Task: estimate the r²SCAN result for Rh4Al13 [C2/m].
Answer: average volume per atom 15 A^3/atom

Q: What does an optimally tuned hybrid with spin-orbit coupling give for hafnium oxide [Pca2_1]?
A: The theoretical band-gap energy is 6.7 eV.
When HfO2 (phase not stated) is measured, the band gap is 5.8 eV (approximate value).

Task: estimate the r²SCAN result for F_{i} in Cu7Ag [Pmmm].
Answer: binding energy Eb of one inserted F atom 0.86 eV, V(host + one F atom) − V(host) 15.6 Å³ and F-induced change in net cell magnetic moment (one atom added) 0.00 μ_B

Q: What does r²SCAN+rVV10 give for CdAlSbS [R3m]?
A: The theoretical band-gap energy is 0.6 eV.

Task: estimate the r²SCAN result for a (010)-oriented surface of Ga15RuSi16O48 [Cm].
Answer: surface energy σ 1.5 J m⁻²

Q: What does the study of adsorption in HSE06+D4 (starting from r²SCAN's structures) give for a (100)-oriented surface of zircon (ZrSiO4)?
A: The H2O adsorption energy (HSE06+D4) is -1.06 eV, the NH3 adsorption energy (HSE06+D4) is -1.27 eV and the HSE06-D4 relative adsorption energy ΔΔE_ads(H2O − NH3) is 0.21 eV.

Task: estimate the r²SCAN result for MgPt6Cu [Fm-3m] (species: O2).
Answer: energy liberated on incorporation of O2 7.28 eV per molecule and gravimetric O2 uptake in the first step 0.5 %

Task: estimate the r²SCAN result for TiPt5Sb [P4/mmm].
Answer: G 59 GPa and tensile modulus 161 GPa